DFT results

VCu$_{2}$ (Immm); PET-OMat-S (machine-learned potential) (remark: without LO-TO splitting); highest zone-center phonon frequency 263 cm⁻¹
Ga4NAs2P (R3m), at 5 GPa; DFT (r2SCAN); density of states within about 0.2 eV of the Fermi level 0.051 states/eV per atom
trilithium tantalate (Pmn2$_{1}$), pressure: 5 GPa; GLLB-SC; mean electron effective mass 1.18 electron masses
Rh$_{2}$B (Pnnm), pressure: 4 GPa; DFT (r2SCAN); density of states within about 0.2 eV of the Fermi level 0.803 states/eV per atom